DFT results

* hydroxylated α-cristobalite SiO₂(101) (single silanols, 4.9 OH/nm²), C atom (in C2H7Si; bonded to 3 H and Si; one of 2 alike) of the adsorbed product of the step O-SiMe2(NMe2)* → O-SiHMe2* + MeN=CH2 (earlier: SiMe2(NMe2)2 binds at O-H and loses NMe2 as HNMe2), adsorbed at a surface density of 0.61 × 10¹⁴ per cm²: PBEsol ΔSCF on r²SCAN+rVV10 geometries (remark: not checked against measurements; the product may have lower forms) core-level C 1s binding-energy shift (relative to C bonded to 3 H and Si in gaseous SiMe2(NMe2)2) 0.29 eV